First-principles data

Compound; Symmetry; System; Method; Remark; Result
monoclinic HfO2; P21/c; W on Hf's site, charge -2, spin 1, about C1 symmetry, nucleus: O with 2 Hf at 2.00 to 2.09 Å and 1 W at 2.03 Å, 2.03 Å from the atom with the most spin; r2SCAN on HSE06 geometries; this charge is never the stable one; "quadrupolar coupling constant χ of oxygen-17 -2.30 MHz; integrated spin magnetization in the atom's Voronoi volume 0.082 electrons"
C(CH2)CHCHCHCH ring adsorbed on Rh(111); -; -; rev-vdW-DF2; this method missed its lab check; "ΔE_ads (negative for stable adsorption) -3.69 eV; E_form using CH4 gas and H2 gas as references 4.15 eV"